## Na2MoF6 (P-31m), +1.5% biaxial strain in the (10-10) plane, other dimensions held
LDA results
computed E$_g$: 0.00 eV

## As4 Fe2 Mo1 Ti1 (Pm, monoclinic), cell parameters taken from CrMoFe$_2$As$_4$
PBEsol+DMFT results
computed E$_g$: 0.00 eV

## BaZrS4 (C2/c), on the lattice of BaTiS4
HSE06 results
computed E$_g$: 2.67 eV

## ordered Sn$_{1.5}$Si$_{1.5}$N$_4$ (C2, monoclinic), ε_[001] = +0.5%, uniaxial
HSE06 results
computed E$_g$: 2.79 eV